DFT results

## HfLaSbO₆ (P312)
HSEsol results
theoretical direct band gap: 5.148 eV

## RaSb₂O₆ (P3̄1m)
HSEsol results
theoretical direct band gap: 4.696 eV

## In7GaSe8 (R3m), sheet, 1 layer
r2SCAN+rVV10 results
theoretical direct band gap: 2.117 eV

## Sn2BiSbSe5 (Cm), (010) surface, 5.8 Å film
PBEsol results
theoretical direct band gap: 0.857 eV

## Ga₂In₆TeSe₇ (Cm), two-dimensional (2D) nanosheet, 2-layer stack
HSE12 results
theoretical direct band gap: 2.126 eV

## Mg3BN3 (P63/m), (0001) surface, 4.5 Å film
sX-LDA results
theoretical direct band gap: 2.721 eV

## Ba₄SiCl₄ (110) (C2/m), 13.2 Å slab
r2SCAN results
theoretical direct band gap: 0.873 eV

## SrAuP (P213)
HISS results
theoretical direct band gap: 1.641 eV
orientationally averaged effective hole mass (harmonic average): 0.642 m_e

## In2SeS (P63mc), sheet, 4 layers
HSE06+D3 results
theoretical direct band gap: 1.762 eV

## NbRhO₄ (001) (P2/c), 10.2 Å slab
HSE06 results
theoretical direct band gap: 2.320 eV

## AcCsS₂ (112̄0) (R3m), 8.8 Å slab
HSE06 results
theoretical direct band gap: 3.272 eV

## AlGa₂InSe₆ (001) (C2/c), 13.0 Å slab
r2SCAN results
theoretical direct band gap: 1.351 eV

## BiSbSeTe₂ (R3̄m)
HSE06+D3(BJ) results
theoretical direct band gap: 0.488 eV
orientationally averaged effective hole mass (harmonic average): 0.158 m_e

## BiRhSe (P2₁3)
HSE06 results
theoretical direct band gap: 1.016 eV

## Cd₂Pb₂S₃Te (010) (Cm), 4.1 Å slab
r2SCAN results
remark: doubtful: the cells may differ in a second way, such as a distortion that only some of them made, so their differences needn't come from the stated change
theoretical direct band gap: 2.789 eV

## ZnHg₃Te₄ (112̄0) (R3m), 9.1 Å slab
PBEsol results
theoretical direct band gap: 0.834 eV